Computed values

Within r2SCAN, a (010)-oriented surface of orthorhombic V3Mo2Ru (Cmmm) (19.2 Å film) is found to have a mean distance to the closest neighbouring atom of 2.580 Å, a film thickness (nucleus to nucleus) of 17.20 Å and a minimum distance between any two atoms of 2.509 Å.
monoclinic Mn2Co2Ni5 (C2/m) was studied in PBEsol, where its DOS near E_F (about ±0.4 eV) equals 1.458 states/eV per atom, its spin polarization near the Fermi level equals -8.84 % and its maximum site-projected spin moment equals 2.750 μ_B.
cubic Cs2VBr6 (Fm-3m) was studied in r2SCAN, where its calculated gap between the highest occupied and lowest unoccupied levels equals 0.000 eV.
Within mBEEF, a (100)-oriented surface of tetragonal TaMoO4 (I41md) (6.9 Å film) (remark: doubtful: it includes the strain energy of another functional's geometry) is found to have a γ_surf of 1.05 J/m2.